First-principles data

r²SCAN+rVV10 gives rhombohedral La2SbTe in R-3m a volume of 34 Å³ per atom. r2SCAN gives Y3BiS6 in P21/m a volume of 24 Å³ per atom. r2SCAN gives tetragonal CePu2PN5 in I4/mcm a volume of 13 Å³ per atom. r2SCAN predicts that tetragonal Ce2PdIn8 in P4/mmm has a volume of 25 Å³ per atom. r²SCAN+rVV10 predicts that tetragonal CaGa2Te4 in I422 has a volume of 31 Å³ per atom. r2SCAN predicts that orthorhombic NbV6W5 in Immm has a volume of 15 Å³ per atom. r2SCAN gives Sr2RhPt3Ga4 in P-4m2 a volume of 19 Å³ per atom. r²SCAN+rVV10 gives orthorhombic Cs2NaLuAs2 in Ibam a volume of 34 Å³ per atom. r2SCAN predicts that orthorhombic MnRu6Si5 in Cmmm has a volume of 12 Å³ per atom. r2SCAN predicts that WPdPt in Imm2 has a volume of 15 Å³ per atom. r²SCAN+rVV10 gives KNaGe2Cl6 in C2/c a volume of 29 Å³ per atom. r2SCAN gives tetragonal Fr3Hg2F7 in I4/mmm a volume of 22 Å³ per atom. r²SCAN+rVV10 gives SeS in P1 a volume of 26 Å³ per atom. r²SCAN+rVV10 predicts that rhombohedral K3Ce3PuSe8 in R-3m has a volume of 32 Å³ per atom. r²SCAN+rVV10 predicts that triclinic C14H28CoN2O16P4 in P-1 has a volume of 9 Å³ per atom. r²SCAN+rVV10 predicts that Pb2YInS5 in Cmc21 has a volume of 24 Å³ per atom. r2SCAN gives rhombohedral Sr4InGa2 in R-3m a volume of 35 Å³ per atom. r2SCAN predicts that tetragonal Gd2Mn2O5S2 in I4/mmm has a volume of 14 Å³ per atom. r2SCAN predicts that tetragonal MgRh2Sb in I4/mmm has a volume of 16 Å³ per atom. r2SCAN predicts that trigonal Zr4Sn2CN in P-3m1 has a volume of 18 Å³ per atom. r2SCAN gives tetragonal Hf5Mn4Co in P4/mmm a volume of 17 Å³ per atom. r2SCAN gives monoclinic LaCu2As2O4Te2 in C2/m a volume of 19 Å³ per atom. r2SCAN predicts that Zr4Ru5Al in P4/mmm has a volume of 17 Å³ per atom. r2SCAN predicts that monoclinic ordered Sn0.5Si3.5N5 in Pc has a volume of 12 Å³ per atom. r²SCAN+rVV10 predicts that monoclinic AgS4 in C2/m has a volume of 24 Å³ per atom. r2SCAN gives orthorhombic AgNpZrS4 in Imma a volume of 24 Å³ per atom. r2SCAN predicts that orthorhombic MgPd5P2 in Immm has a volume of 16 Å³ per atom. r2SCAN gives monoclinic Sc8Ni3 in C2/m a volume of 19 Å³ per atom. r²SCAN+rVV10 predicts that tetragonal BaRh2Bi2 in I4/mmm has a volume of 26 Å³ per atom. r²SCAN+rVV10 gives monoclinic AgAuBr4 in C2/c a volume of 28 Å³ per atom. r²SCAN+U gives orthorhombic Na2MnTiF8 in Cmmm a volume of 14 Å³ per atom. r2SCAN gives cubic LaMgAgAu in F-43m a volume of 23 Å³ per atom.